Computed values

[rVV10] Li4NI (P4/nmm): E_f = -0.6 eV atom⁻¹
[rVV10] tetragonal Zn2SnSe4 (#82), at 6 GPa: cell volume per atom = 24 Å³ per atom
[GGA-PBEsol] monoclinic In3Ga2P4Sb (#8), +2.25% shear strain between [100] and [010]: theoretical electronic band gap = 0.4 eV
[r²SCAN+D3(BJ)] trigonal LuZr3Al8 (#156): E_f = -0.6 eV atom⁻¹
[GGA-PBEsol] hexagonal IrCu3 (#194): electron-phonon resistivity at 300 K = 17 μΩ cm
[rigid-ion Morse (force field)] cubic Ca3ZnO4 (#221): cell volume per atom = 13 Å³ per atom
[CAM-B3LYP] Ag2CO3 (P21/m), at 5 GPa (remark: without LO-TO splitting): maximum zone-center phonon frequency (no LO-TO splitting) = 1602 cm⁻¹
[HSE06] tetragonal SrPtSn (#129): theoretical electronic band gap = 0.0 eV
[GGA-PBEsol] rhombohedral HfNb3O6 (#148): CBM effective mass = 2.40 m_e
[r²SCAN+rVV10] CdHg4Se3Te2 (Imm2), +0.8% biaxial strain in the (001) plane: cell volume per atom = 31 Å³ per atom
[r²SCAN+D4] triclinic ZnIn3AsTe4 (#1): theoretical smallest direct gap = 1.144 eV
[LMBJ] YSbO4 (Cmmm): CBM effective mass = 0.43 m_e
[GGA-PBEsol] trigonal SrMgAu2Sn2 (#164), on the lattice of SrMgAu2Ga2: wavenumber of the lowest-lying optical phonon at the Brillouin zone centre (negative if imaginary) = 55.57 cm⁻¹
[r²SCAN] monoclinic InAu2Bi (#6), at 8 GPa (remark: without LO-TO splitting): maximum zone-center phonon frequency (no LO-TO splitting) = 141 cm⁻¹
[OFR2] hexagonal NbPt3 (#194): electronic DOS in a window of about ±0.2 eV centered on the Fermi energy = 0.624 states/eV per atom
[MN12-SX] tetragonal GaBP2 (#115), +0.5% uniaxial strain along [001]: theoretical electronic band gap = 1.0 eV